Computed values

Calculations on oxygen vacancy in amorphous In–Ga–Zn–O (In:Ga:Zn = 1:4:1) (mean over sites, EF = E_CBM, vs. ½O2) with r²SCAN (remark: a learned potential made the glass; not checked against measurements) yield a formation energy of the defect in the +2 charge state of 3.83 eV. Calculations on NbH4⁻(g) → NbH3⁻(g) + H(g) with ωB97M-V//ωB97X-D3(BJ) (remark: not checked against measurements) yield a reaction energy for dissociation at 0 K of 3.16 eV.